DFT results

Compound, Symmetry, Functional, Remark, Heat of formation [eV per atom]
ReMnCa3Se7, "I4mm, No. 107", revPBE, doubtful: it includes the strain energy of another functional's geometry, -0.8
AlAu2Mn, "Fm-3m, No. 225", revPBE, doubtful: it includes the strain energy of another functional's geometry, -0.3